Calculated properties

formula & symmetry & case & theory & result \\
\hline
U3Pd2PtIn3 & P-6 & - & MACE-MPA-0 (machine-learned potential) & shear modulus (VRH average) 31.23 GPa; Hill Young's modulus E$_{H}$ 85.05 GPa; maximum zone-centre vibrational frequency of the computational cell 187.0 cm^-1; UPdIn–UPtIn mixing energy (P$\bar{6}$2m endmembers as reference) -16.93 meV/atom; ν$_{VRH}$ 0.362; aggregate compressional wave velocity V$_{P}$ 3.420 km/s \\
CdHgS2 & Pna21 & (100) surface, 10.8 Å film & DFT (PBEsol) & electron affinity (EA) 4.79 eV \\